First-principles data

La2Ag2O5 in C2/m, monoclinic ((100) plane strained biaxially by -4.5%, remaining dimensions unchanged) was studied in DFT (PBEsol), where its frequency of the lowest Γ-point optical mode (negative values denote imaginary frequencies) equals 55.25 cm-1. MgHg2ZnTe4 in Pmm2 was studied in DFT (r2SCAN), where its frequency of the lowest Γ-point optical mode (negative values denote imaginary frequencies) equals 23.39 cm-1. calcia (ε_[110] = -3%, uniaxial) was studied in DFT (r2SCAN), where its frequency of the lowest Γ-point optical mode (negative values denote imaginary frequencies) equals 274.5 cm-1. Within DFT (r2SCAN), Ga4AlBN6 in R3 is found to have a frequency of the lowest Γ-point optical mode (negative values denote imaginary frequencies) of 165.7 cm-1, a ⟨ε∞⟩ of 5.165, a n_avg (long-wavelength limit, mean over directions) of 2.273 and a double refraction (ne − no) of 0.060. RbNa2SbO4 in I-42m, tetragonal was studied in DFT (r2SCAN), where its frequency of the lowest Γ-point optical mode (negative values denote imaginary frequencies) equals 102.0 cm-1, its ⟨ε∞⟩ equals 2.704, its n_avg (long-wavelength limit, mean over directions) equals 1.644 and its double refraction (ne − no) equals 0.017. Ba2SrAs2 in P-3m1, trigonal (-1.5% equibiaxial strain in (0001)) was studied in PET-OMAD-S (machine-learned potential), where its frequency of the lowest Γ-point optical mode (negative values denote imaginary frequencies) equals 67.42 cm-1. Zn2SSe in I-42d was studied in PET-OMat-S (machine-learned potential), where its frequency of the lowest Γ-point optical mode (negative values denote imaginary frequencies) equals 76.58 cm-1. barium silicide in P4332, cubic (-2.4% equibiaxial strain in (001)) was studied in PBEsol+D3(BJ)-ATM+SOC, where its frequency of the lowest Γ-point optical mode (negative values denote imaginary frequencies) equals 61.54 cm-1. Within r²SCAN+D3(BJ)-ATM, anatase TiO2 in I41/amd (+4.5% shear strain between [001] and [100]) (remark: doubtful: the differences between the cells may be largely numerical noise or rounding) is found to have a frequency of the lowest Γ-point optical mode (negative values denote imaginary frequencies) of 140.5 cm-1. Within DFT (r2SCAN), strontium tin oxide in Cmcm, orthorhombic (ε_[100] = -0.8%, uniaxial) is found to have a frequency of the lowest Γ-point optical mode (negative values denote imaginary frequencies) of 94.16 cm-1, a ⟨ε∞⟩ of 3.922 and a n_avg (long-wavelength limit, mean over directions) of 1.980. LaHg3Al in I4mm, tetragonal (at the lattice parameters of LaZn3Al) was studied in hybrid DFT (HSE06), where its frequency of the lowest Γ-point optical mode (negative values denote imaginary frequencies) equals 46.71 cm-1. Within DFT (PBEsol), hafnium disulphide in Pca21, orthorhombic is found to have a frequency of the lowest Γ-point optical mode (negative values denote imaginary frequencies) of 68.07 cm-1.